Simulation summary

tetragonal CuGa3As2Se2 (P-4m2, tetragonal) was studied in DFT-r2SCAN (remark: doubtful: the gap is so narrow that the bands may be inverted), where its CBM effective mass equals 0.04 m₀.
ilmenite-type ZnTiO3 (R-3, rhombohedral) (under uniaxial strain of +2.25% in the [0001] direction, other dimensions fixed) was studied in MS-B86bl, where its strain-induced change in total energy equals 4.527 meV atom⁻¹ and its uniaxial normal stress (compression negative) equals 5.662 GPa.